Computed values

Formula, Symmetry, System, Method, Result
InAl2Sb3, Cc, -, r²SCAN+rVV10, magnetization M 0.0 μB per atom
NaScTi2O6, R-3, "gap: HSE06, wavelength: 589, thickness: 500", r2SCAN meta-GGA, computed Kane energy at the minimum direct band gap 0.00 eV
Mg2TiB6, P6/mmm, spin-orbit: if heavy, isotropic Eliashberg theory in r²SCAN, "isotropic Eliashberg Tc (r2SCAN, SOC-corrected where applicable) 4.9 K"
Ga2IrNb3O12(001) slab, P21/c, -, r2SCAN meta-GGA, ionization potential (IP) 6.4 eV